Simulation summary

| compound | symmetry | case | functional | remark | calculated smallest direct gap [eV] |
|---|---|---|---|---|---|
| Cu2Se2SnTe | Imm2, #44 | - | DFT-HSE06 | doubtful | 0.532 |
| lead platinum oxide (PbPtO4) | P2/m, #10 | on the lattice of SnPtO4 | GW (G₀W₀@r2SCAN) | - | 1.380 |